[r²SCAN on r²SCAN+rVV10 geometries] fluorinated ZnO(10-10) surface of wurtzite, 11.9 F per nm², surface Zn atom (bonded to F, and to C of the adsorbate; 0.4 Å above the adsorbate-free surface's top heavy atom) beside reacted GaMe3 (split into C2H6Ga (on F and O) and CH3 (on Zn)), 0.75 nm⁻² coverage (remark: the surface is metastable, as it has a lower form; other products may be lower): Bader charge of Zn (ground state) = 1.05 e, Bader charge of Zn (with the core hole, counting its charge) = 1.65 e